Computed values

HfVInC in P-3m1, on the lattice of TiVInC by DFT (r2SCAN) -> mean nearest-neighbour distance 2.287 Å, ⟨d⟩ from the Hf site to its 3 NNs 2.185 Å
WNb₂B₆ in R3̄m, on the lattice of Mo2WB6 by DFT (r2SCAN) -> mean nearest-neighbour distance 1.952 Å, ⟨d⟩ from the Nb site to its 12 NNs 2.407 Å
Ga₃Ag₂Ca in P6/mmm, on the lattice of CaCu2Ga3 by DFT (PBEsol) -> mean nearest-neighbour distance 2.616 Å, ⟨d⟩ from the Ag site to its 6 NNs 2.525 Å
YCuAl in C2/m, on the lattice of YCuZn by DFT (r2SCAN) -> mean nearest-neighbour distance 2.638 Å, ⟨d⟩ from the Al site to its 4 NNs 2.567 Å